Calculated properties

rev-vdW-DF2 predicts that Ir/1H-TaS2 monolayer with one upper-face S monovacancy (one Ir atom, no substrate) (remark: the same calculation in r2SCAN+rVV10 missed its lab check) has a binding strength at the deepest site, measured from the isolated atom (positive if bound) of 6.93 eV, an ETS (through-sheet penetration, free atom = 0) of -4.47 eV, a formation energy at the most stable site, referenced to bulk Ir of 0.78 eV, a transition-state energy of through-layer migration, bulk iridium as reference of 3.25 eV, an energy of the lowest-energy site referenced to the adatom on the pristine sheet of -1.24 eV and an ETS for penetration vs. adatom on the pristine sheet of 1.22 eV.

HSE06+rVV10 on r2SCAN+rVV10 geometries gives one Ti adatom on free-standing monolayer 1H-MoS2 with two S vacancies, one per face at the closest possible separation, under 4% biaxial tensile strain (remark: the same calculation in r2SCAN+rVV10 missed its lab check) a binding strength at the deepest site, measured from the isolated atom (positive if bound) of 5.51 eV, an ETS (through-sheet penetration, free atom = 0) of -3.78 eV, an energy of the lowest-energy site referenced to the adatom on the pristine sheet of -2.38 eV and an ETS for penetration vs. adatom on the pristine sheet of -0.65 eV.

rev-vdW-DF2 on r2SCAN+rVV10 geometries predicts that one Ag atom on a perfect, vacancy-free 1T-HfSe2 ML sheet (freestanding) (remark: the same calculation in r2SCAN+rVV10 missed its lab check) has a binding strength at the deepest site, measured from the isolated atom (positive if bound) of 1.32 eV.

HSE06+rVV10 on r2SCAN+rVV10 geometries predicts that lone hafnium atom on a free-standing one-layer 1T-PtSe2 membrane with two Se vacancies, one in each face and as near each other as possible (remark: the same calculation in r2SCAN+rVV10 missed its lab check; a lower state that displaces an atom of the sheet isn't counted) has a binding strength at the deepest site, measured from the isolated atom (positive if bound) of 8.52 eV.